Compound	Symmetry	Case	Theory	Result
Tc$_4$Fe$_3$Ga$_2$	P-1	-	r2SCAN	minimum swap energy ΔE$_{swap}$ over pairs of unlike atoms -0.06 eV
AgAl$_3$As$_2$Te$_2$	Pm	-	r²SCAN+rVV10	net magnetization 0.00 μB per atom
zinc orthosilicate-II	-	interstitial Cu	the study of a defect (r²SCAN, against HSE06's band edges)	defect formation energy E$_f$ (E$_F$ at midgap, most favorable chemical potentials) 1.92 eV; interstitial formation energy at mid-gap (elemental reference) 1.92 eV
NiAl31O48	P1	-	r2SCAN	V/N 8.5 Å3/atom